Calculated properties

## monoclinic intermetallic Zn2Al (space group C2/m)
r2SCAN meta-GGA results
theoretical bandgap energy: 0.00 eV

## monoclinic CsScS2 (cesium scandium sulfide) (space group C2/c)
evGW@r2SCAN results
theoretical bandgap energy: 5.61 eV

## B1 NSc, under biaxial strain of +1.5% in the (110) plane
HSE06 hybrid DFT results
theoretical bandgap energy: 0.87 eV
experiment: unstrained NSc (Fm-3m): band gap = 0.9 eV

## tetragonal intermetallic NiCuIn4 (space group P4/mmm), keeping the NiAgIn4 lattice
HSE06 hybrid DFT results
theoretical bandgap energy: 0.00 eV

## rhombohedral In2BiSe (indium bismuth selenide) (space group R-3m)
HSE06 hybrid DFT results
theoretical bandgap energy: 0.00 eV

## In2ZrCl6 (space group P-3m1)
HSE06 hybrid DFT results
theoretical bandgap energy: 3.51 eV

## rhombohedral Al4As4BN (space group R3m), keeping the Al4BNP4 lattice
HSE06 hybrid DFT results
theoretical bandgap energy: 0.43 eV

## trigonal TlCu3O2 (thallium copper oxide) (space group P-3m1)
HSE06 hybrid DFT results
remark: doubtful: two programs disagree under PBEsol
theoretical bandgap energy: 1.49 eV

## tetragonal K2NaO4P (space group I-4), keeping the K2NaSbO4 lattice
HSE06 hybrid DFT results
theoretical bandgap energy: 4.97 eV

## triclinic In3SbTe4Zn (space group P1)
HSEsol results
theoretical bandgap energy: 1.37 eV

## monoclinic Hf2ZrSnS8 (hafnium zirconium tin sulfide) (space group C2/m)
HSE06 hybrid DFT results
theoretical bandgap energy: 0.71 eV

## Cs2H2FCl3 (space group Fmm2)
HSE06 hybrid DFT results
theoretical bandgap energy: 6.09 eV

## monoclinic Y3GaSe2 (yttrium gallium selenide) (space group C2/m)
r2SCAN meta-GGA results
theoretical bandgap energy: 0.00 eV

## monoclinic YScO4 (yttrium scandium oxide) (space group Cm), at a pressure of 6 GPa
M06-SX results
theoretical bandgap energy: 5.97 eV

## HfCu4Au (space group F-43m), on the lattice of HfNi4Au
BLYP results
theoretical bandgap energy: 0.00 eV

## Ba2RhVO6 (space group Fm-3m)
DFT (PBEsol) results
theoretical bandgap energy: 0.29 eV

## SrCa2LaNi (space group P4/mmm)
PBEsol+SOC results
theoretical bandgap energy: 0.00 eV

## trigonal BaNbBiO6 (barium niobium bismuth oxide) (space group P312)
DFT (PBEsol) results
theoretical bandgap energy: 1.38 eV

## tetragonal O4SiSn (space group I-4), under uniaxial strain of -3.6% in the [100] direction
HSE06 hybrid DFT results
theoretical bandgap energy: 5.23 eV

## tetragonal Al4AsN2P (space group I-4)
r2SCAN+D3(BJ)-ATM+SOC results
theoretical bandgap energy: 1.58 eV

## zinc-blende InP, under uniaxial strain of +2.4% in the [110] direction
HSE06 hybrid DFT results
theoretical bandgap energy: 1.22 eV
experiment: unstrained InP (cubic (-43m), F-43m): band gap = 1.35 eV

## tetragonal AsBe4Na4P3 (space group I4mm), at a pressure of 9 GPa
evGW@r2SCAN results
theoretical bandgap energy: 2.64 eV

## 15R-CSi, ε = +1.6% along [11-20], all other strain components zero
HSE06 hybrid DFT results
theoretical bandgap energy: 2.72 eV
experiment: unstrained CSi (15R, R3m): band gap = 3.0 eV (indirect)

## orthorhombic TiMoGe4 (titanium molybdenum germanide) (space group F222)
TM results
theoretical bandgap energy: 0.00 eV